1. C substituting for Si, plus added H, near the SiO2/4H-SiC(11-20) interface, 6.8 Å into the 4H-SiC from interface 1: r2SCAN (remark: one site in one model; not checked against measurements) dissociation energy to interstitial H 6.8 Å inside the 4H-SiC, Fermi level at the top of the 4H-SiC valence band 1.55 eV, ΔEb (positive if bound) with respect to H_i 6.8 Å deep in the 4H-SiC, EF at midgap(4H-SiC) 1.77 eV, hydrogen binding energy (> 0 if bound) relative to the interstitial 6.8 Å within 4H-SiC, EF at the CBM of 4H-SiC 1.02 eV